Simulation summary

interstitial hydrogen in amorphous indium gallium zinc oxide (In:Ga:Zn = 3:1:2), averaged over sites by HSE06 (relaxed in HSE06) (remark: a learned potential made the glass; not checked against measurements; only 8 of 28 sites gave a value; in r2SCAN it would probably ionise first at some sites; a larger cell would probably lower r2SCAN's barrier at most sites) -> lowest single-hop barrier (charge -1, from H on metal to a hydroxyl) 1.26 eV
substitutional H on an O site in amorphous indium zinc oxide (In/Zn = 5/1), 3-In environment, 3-site mean by HSE06 (remark: a learned potential made the glass; not checked against measurements; in r2SCAN it would probably ionise first at most sites) -> lowest single-hop barrier (charge +1, H moves among the metals) 1.23 eV
an O vacancy holding two H in amorphous In-Ga-Zn oxide (In:Ga:Zn = 1:3:6), mean over sites by HSE06 (remark: a learned potential made the glass; not checked against measurements; a larger cell would probably lower r2SCAN's barrier at some sites) -> lowest single-hop barrier (charge 0, from two H on metals to H2) 1.35 eV
interstitial hydrogen in amorphous indium gallium zinc oxide (In:Ga:Zn = 5:1:3), averaged over sites by DD-PBE0 (remark: a learned potential made the glass; not checked against measurements; in r2SCAN it would probably ionise first at some sites; a larger cell would probably lower r2SCAN's barrier at some sites) -> lowest single-hop barrier (charge -1, H moves among the metals) 0.78 eV
V_O in a-InGaZnO4 (cooling rate 270 K/ps), averaged over sites by HSE06 (relaxed in HSE06) (remark: a learned potential made the glass; not checked against measurements) -> lowest single-hop barrier (charge +2, the vacancy moves) 0.68 eV
substitutional H on an O site in amorphous indium zinc oxide (In/Zn = 1/1), average, 4 sites, each with 3 In + 1 Zn around it by HSE06 (remark: a learned potential made the glass; not checked against measurements; in r2SCAN it would probably ionise first at some sites) -> lowest single-hop barrier (charge +1, from H on metal to a hydroxyl) 1.22 eV
O vacancy that has trapped two H in amorphous In–Ga–Zn oxide of composition In:Ga:Zn = 4:1:1, averaged over sites by HSE06 (relaxed in HSE06) (remark: a learned potential made the glass; not checked against measurements; in r2SCAN it would probably ionise first at some sites) -> lowest single-hop barrier (charge 0, H moves among the metals) 0.91 eV
V_O defect in amorphous In-Ga-Zn oxide, In/Ga/Zn = 1/2/1, averaged over sites by HISS (remark: a learned potential made the glass; not checked against measurements; in r2SCAN it would probably ionise first at most sites; a larger cell would probably lower r2SCAN's barrier at some sites) -> lowest single-hop barrier (charge 0, the vacancy moves) 2.10 eV
interstitial hydrogen in amorphous indium gallium zinc oxide (In:Ga:Zn = 1:3:2), averaged over sites by HSE06 (relaxed in HSE06) (remark: a learned potential made the glass; not checked against measurements) -> lowest single-hop barrier (charge +1, the proton moves to another O) 0.70 eV
interstitial H in amorphous Ga-Zn oxide (Ga:Zn = 2:1), mean over 9 sites with 2 Ga around the hydroxyl's O by HSE06 (remark: a learned potential made the glass; not checked against measurements) -> lowest single-hop barrier (charge +1, the proton moves to another O) 0.69 eV
an O vacancy in amorphous In-Zn oxide (In:Zn = 1:5), mean over sites by r2SCAN (remark: a learned potential made the glass; not checked against measurements) -> lowest single-hop barrier (charge +2, the vacancy moves) 0.62 eV
an O vacancy holding one H in amorphous In-Ga-Zn oxide (In:Ga:Zn = 3:2:1), mean over sites by HSE06 (relaxed in HSE06) (remark: a learned potential made the glass; not checked against measurements; in r2SCAN it would probably ionise first at some sites) -> lowest single-hop barrier (charge +1, from H on metal to a hydroxyl) 1.29 eV, lowest single-hop barrier (charge +1, H moves among the metals) 1.59 eV
vacant O site in amorphous In–Ga oxide (In:Ga = 2:1), averaged over sites by r2SCAN (remark: a learned potential made the glass; not checked against measurements) -> lowest single-hop barrier (charge +2, the vacancy moves) 0.51 eV
an O vacancy holding one H in amorphous Ga-Zn oxide (Ga:Zn = 1:1), mean over 4 sites with 2 Ga + 2 Zn around the site by HSE06 (remark: a learned potential made the glass; not checked against measurements) -> lowest single-hop barrier (charge +1, from H on metal to a hydroxyl) 1.63 eV, lowest single-hop barrier (charge +1, H moves among the metals) 1.80 eV
substitutional H on an O site in amorphous indium gallium oxide (In/Ga = 3/1), average, 7 sites, each with 3 In + 1 Ga around it by HSE06 (remark: a learned potential made the glass; not checked against measurements; in r2SCAN it would probably ionise first at some sites) -> lowest single-hop barrier (charge +1, H moves among the metals) 1.54 eV
O vacancy that has trapped two H in amorphous In–Ga–Zn oxide of composition In:Ga:Zn = 2:1:3, averaged over sites by DD-PBE0 (remark: a learned potential made the glass; not checked against measurements; a larger cell would probably lower r2SCAN's barrier at some sites) -> lowest single-hop barrier (charge 0, from two H on metals to one H on metal and a hydroxyl) 1.13 eV